First-principles data

Hg3BeSe2Te2 [Pmm2] was studied in TM, where its mean atomic volume equals 28.4 A^3/atom.
B2PAs [P-4m2] (4 GPa) was studied in LDA, where its mean atomic volume equals 12.0 A^3/atom.
Within r²SCAN, CaY2SbN [P4/mmm] is found to have a mean atomic volume of 22.0 A^3/atom.
Mg2PtAl [P63/mmc] was studied in LDA, where its mean atomic volume equals 17.2 A^3/atom.